Computed values

HSE12s predicts that cubic AlCo₂Sc [Pm3̄m] has an average DOS within approximately ±0.4 eV of the Fermi level of 0.244 states/eV per atom.

HSE06 predicts that orthorhombic Al₇Ag₅ [Cmmm] has an average DOS within approximately ±0.4 eV of the Fermi level of 0.274 states/eV per atom.

PBEsol gives Ru substituting for Co in Fe6Co2PdNi3 [P2/m] (1 in 4) an average DOS within approximately ±0.4 eV of the Fermi level of 1.096 states/eV per atom, a spin polarization ratio near the Fermi energy of -14.83 %, a total spin magnetic moment of the cell of 38.17 μB and a highest spin moment of any atom of 2.619 μB.

r2SCAN gives a neutral In vacancy (next to 4 In and 8 Ir) in Ir5In3 [Cmmm] (32-atom cell) an average DOS within approximately ±0.4 eV of the Fermi level of 0.893 states/eV per atom.